Crystal & System & Functional & Remark & ΔE_seg (reference: same defect in bulk CoSi, negative = segregation favored) [eV] \\
\hline
diffusion of the Co vacancy along the coincidence interface of B20 CoSi(001) with Ru(0001) & matched at 5:15 surface cells, rotated by 11.6°, Ru strained by 2.5% and -1.4% & r²SCAN & this method missed its lab check; an idealized interface; the host has moments that may be an artifact; not relaxed in its magnetic state; r2SCAN probably overstates its magnetism; the interface was relaxed in a higher electronic state & -0.66 \\